compound, system, method, remark, outgoing angle of the reflected krypton atom with respect to the surface normal [deg], angle through which the reflected Kr projectile is deflected from its original direction [deg]
a-SiO2 surface model carrying 1.4 free OH per square nanometre, "one impact of a neutral 25 eV Kr atom, incident along the normal, aimed at a point 0.1 Å from the highest Si atom, on a line that passes 1.28 Å from O at the top and 1.96 Å from H 0.1 Å above the top, slab at 0 K", r²SCAN molecular dynamics, "not checked against measurements; one trajectory, not a mean; a learned potential made the glass", 16, 164